{"compound": "chalcopyrite copper aluminum disulfide", "system": "Hg_{Cu} defect, doped with 10% mercury", "method": "HSE", "calculated widest gap near the Fermi level [eV]": 1.770, "calculated gap between filled and empty levels [eV]": 0.556, "net spin moment of the cell [μB]": 1, "largest spin moment on one atom [μB]": 0.292, "lab value": "undoped CuAlS2 (chalcopyrite, I-42d): band gap = 3.5 eV (direct)"}
{"compound": "ScRh6P4", "space_group": "P-6", "method": "HSE", "density of states within about 0.4 eV of the Fermi level [states/eV per atom]": 0.330}
{"compound": "calcium nitride bromide (Ca2NBr)", "space_group": "R-3m", "method": "r²SCAN", "lattice constant a [Å]": 3.710, "lattice constant c [Å]": 20.60, "density [g/cm³]": 3.532, "mean distance to the nearest neighbour [Å]": 2.618, "shortest distance between two atoms [Å]": 2.463, "lab value": "a = 3.717, c = 21.558 Å"}
{"compound": "SnGeO3", "space_group": "P21/c", "system": "atomically thin sheet, thickness of 2 layers", "method": "rVV10", "electron affinity [eV]": 4.2}
{"compound": "Rb2KTcO4 (100) surface", "space_group": "I-4", "system": "12.7 Å slab", "method": "r²SCAN", "ionization potential [eV]": 2.9}
{"compound": "Cs2SiH2F4", "space_group": "C2/m", "system": "(010) surface, 11.8 Å film", "method": "SevenNet-l3i5 (machine-learned potential)", "surface energy [J/m²]": 0.3}
{"compound": "HfTiAuN (001) surface", "space_group": "Cmcm", "system": "6.4 Å slab", "method": "r²SCAN", "density of states within about 0.2 eV of the Fermi level [states/eV per atom]": 0.571}
{"compound": "ordered HfZr5Al0.5Ga0.5Sb2", "space_group": "Imm2", "method": "HSE", "density of states within about 0.4 eV of the Fermi level [states/eV per atom]": 0.305, "energy of mixing from HfZr5GaSb2 and HfZr5AlSb2 in the Amm2 structure [meV/atom]": 0.153}